Calculated properties

As measured, LiBr (Fm-3m) has a static permittivity of 13.2 (table mostly at 300 K). At the DFT-PBEsol level, wurtzite lithium bromide [P6₃mc, no. 186] shows a static permittivity of 4.8.
According to DFT (r2SCAN), LiBi [Pm3̄m, no. 221] has a volume of 23.3 Å³/atom.
At the DFT-PBEsol level, CaSbAsO₆ [P312, no. 149] shows a mean electron mass of 0.41 m_e.
At the PET-OMat-S (machine-learned potential) level, NbCo₃Te₄ [P4̄3m, no. 215] shows a lowest optical phonon at the zone centre (negative if imaginary) of 59.18 cm⁻¹.
According to MACE-MPA-0 (machine-learned potential), MgNi₂O₃ [C2/c, no. 15] (remark: not the ground state) has a bulk modulus of 162 GPa.
According to HSE12s, La4AgZn2Al [C2/m] (R-3m order) has a computed band gap of 0.00 eV.
According to DFT-PBEsol, Ta₂W₃ [I4/mmm, no. 139] has a volume of 16.3 Å³/atom.
According to DFT-PBEsol, Ca₃LaTe₄ [Cmmm, no. 65] has a density of states within about 0.2 eV of the Fermi level of 0.294 states/eV per atom.
According to BEEF-vdW, In₃GaPAs₃ [Cm, no. 8] ((001) biaxial strain, ε = -2%) has an energy relative to the unstrained cell of 6.566 meV/atom and a mean in-plane stress, positive in tension of -1.909 GPa.
At the DFT (r2SCAN) level, Zr₂VTe₄ [P1̄, no. 2] shows a density of states within about 0.4 eV of the Fermi level of 0.435 states/eV per atom and a largest spin moment on one atom of 2.493 μB.
According to DFT (r2SCAN), BeCd₂Te₂Se [Cm, no. 8] has a mean electron mass of 0.14 m_e.
At the TM level, V₃S [I4̄2m, no. 121] (remark: doubtful: it includes the strain energy of another functional's geometry) shows an energy of formation of -0.64 eV/atom.